| Formula | Space group | Functional | Result |
|---|---|---|---|
| HfZr₂InN | P4/mmm | r2SCAN | per-atom electron population of the occupied In(5p) states 2.4; normalized first moment of the occupied In 5p projected density of states about EF -2.82 eV; per-atom electron population of the occupied N(2p) states 4.1; normalized first moment of the occupied N 2p projected density of states about EF -5.34 eV |
| Tl₃Zn₂Cl₂F₅ | I4/mmm | r²SCAN+rVV10 | per-atom electron population of the occupied Tl(6s) states 1.9; centroid of the occupied Tl 6s PDOS (E_VBM = 0) -2.99 eV; per-atom electron population of the occupied Tl(6p) states 0.5; centroid of the occupied Tl 6p PDOS (E_VBM = 0) -3.88 eV; per-atom electron population of the occupied Zn(3d) states 10; centroid of the occupied Zn 3d PDOS (E_VBM = 0) -5.47 eV |
| Ti₃CrRh₂ | Cmmm | r2SCAN | per-atom electron population of the occupied Ti(3d) states 2.8; normalized first moment of the occupied Ti 3d projected density of states about EF -2.28 eV; per-atom electron population of the occupied Cr(3d) states 5.4; normalized first moment of the occupied Cr 3d projected density of states about EF -1.28 eV; per-atom electron population of the occupied Rh(4d) states 8.3; normalized first moment of the occupied Rh 4d projected density of states about EF -3.60 eV |
| LaAg₂Zn₅ | Immm | r2SCAN | per-atom electron population of the occupied La(5d) states 2.7; normalized first moment of the occupied La 5d projected density of states about EF -1.92 eV; per-atom electron population of the occupied La(4f) states 0.2; normalized first moment of the occupied La 4f projected density of states about EF -1.50 eV; per-atom electron population of the occupied Ag(4d) states 9.8; normalized first moment of the occupied Ag 4d projected density of states about EF -5.28 eV |
| C₂H₆ClN₅O₄ | P1̄ | r²SCAN+rVV10 | per-atom electron population of the occupied C(2p) states 1.9; centroid of the occupied C 2p PDOS (E_VBM = 0) -7.09 eV; per-atom electron population of the occupied H(1s) states 0.4; centroid of the occupied H 1s PDOS (E_VBM = 0) -8.40 eV; per-atom electron population of the occupied O(2p) states 4.7; centroid of the occupied O 2p PDOS (E_VBM = 0) -4.50 eV |
| RbKRu₂S₄ | C2 | r²SCAN+rVV10 | per-atom electron population of the occupied S(3p) states 4.6; centroid of the occupied S 3p PDOS (E_VBM = 0) -3.96 eV |
| CaIrO₃ | Pnma | r2SCAN | per-atom electron population of the occupied Ir(5d) states 6.8; normalized first moment of the occupied Ir 5d projected density of states about EF -3.58 eV; per-atom electron population of the occupied O(2p) states 5.0; normalized first moment of the occupied O 2p projected density of states about EF -4.31 eV |
| V₂GaC | R3m | r2SCAN | per-atom electron population of the occupied V(3d) states 3.9; normalized first moment of the occupied V 3d projected density of states about EF -2.63 eV; per-atom electron population of the occupied Ga(4s) states 1.1; normalized first moment of the occupied Ga 4s projected density of states about EF -6.58 eV; per-atom electron population of the occupied Ga(4p) states 2.3; normalized first moment of the occupied Ga 4p projected density of states about EF -3.56 eV |
| Ba₄RuIr₂O₁₀ | Cmc2₁ | r2SCAN | per-atom electron population of the occupied O(2p) states 5.0; centroid of the occupied O 2p PDOS (E_VBM = 0) -3.89 eV |
| YMgPt2Ge2 | P-3m1 | r2SCAN | per-atom electron population of the occupied Ge(4p) states 3.2; normalized first moment of the occupied Ge 4p projected density of states about EF -3.67 eV |
| Pd₁₂GeBi₃ | P4/mmm | r2SCAN | per-atom electron population of the occupied Bi(6s) states 1.7; normalized first moment of the occupied Bi 6s projected density of states about EF -11.52 eV; per-atom electron population of the occupied Bi(6p) states 3.0; normalized first moment of the occupied Bi 6p projected density of states about EF -4.74 eV |
| Ac₅Nb₂O₁₂ | C2/m | r2SCAN | per-atom electron population of the occupied O(2p) states 4.7; centroid of the occupied O 2p PDOS (E_VBM = 0) -3.91 eV |